Task: estimate the r²SCAN result for diffusion of the pair of substitutional Cl and a vacancy on Si sites along the (211) twin boundary in C11b MoSi2 (remark: not checked against measurements).
Answer: segregation energy referenced to the identical defect in bulk MoSi<sub>2</sub> (negative values favor segregation) -2.11 eV

Q: What does PBEsol on r2SCAN geometries give for an additional cobalt atom in the amorphous Na<sub>2</sub>Si<sub>2</sub>O<sub>5</sub> matrix (E<sub>F</sub> halfway between the valence and conduction band edges) (remark: not checked against measurements; a learned potential made the glass)?
A: The q of the most stable charge state is 2 e.